Simulation summary

amorphous-phase Y2O3, reaction Y-O + NH3 → Y-NH2 + H-O of one molecule with one Y-O bond, one representative 2.16 Å bond, the attacked yttrium having 6 O neighbours and the leaving O having 4 Y neighbours at 87°, 100° and 105° from the bond, in the reacted configuration; r2SCAN+rVV10 (remark: a learned potential made the glass; other bonds change too; the attacked bond doesn't fully break); partial charge of the attacked yttrium from Bader analysis 2.20 e; q_Bader(leaving O) -1.40 e; AIM charge on the nitrogen atom from the reactant molecule -1.58 e; q_Bader(transferred H) 0.59 e